Calculated properties

clean Si(100)-p(2×2) with buckled dimers, surface Si atom (bonded to 3 Si, and to O of the adsorbate; 0.4 Å below the adsorbate-free surface's top heavy atom) beside reacted CF3COOH (split into C2F3O2 (on Si) and H (on Si)), surface concentration Γ = 0.85 nm⁻² by HSE06 ΔSCF on r2SCAN+rVV10 geometries (remark: other products may be lower) → Si 2p3/2 core ionization energy (relative to the vacuum level of the surface with no adsorbate, calibrated using one experimental peak) 104.92 eV, Si 2p3/2 core-level shift with respect to the substrate line 0.63 eV